When Rh on Hf's site in monoclinic HfO2 (space group P21/c) (charge +2, spin 3/2, about C1 symmetry, nucleus: O with 3 Hf at 2.05 to 2.12 Å, 5.18 Å from the atom with the most spin) is calculated with HSE (remark: a lower, rearranged state exists; the sign means little, as η is near 1), the quadrupole coupling eQVzz/h of ¹⁷O is -0.66 MHz and the field-gradient asymmetry η is 0.98.